cesium uranium fluoride Cs₂UF₆ (P-3m1, No. 164) / r2SCAN+U / opposite-spin valence band edge below the VBM: 4.05 eV / E_CBM(opposite spin) − E_CBM: 0.55 eV
calcium copper plutonium selenide CaCuPuSe₃ (Cmcm, No. 63) / r2SCAN / opposite-spin valence band edge below the VBM: 0.80 eV / E_CBM(opposite spin) − E_CBM: 0.79 eV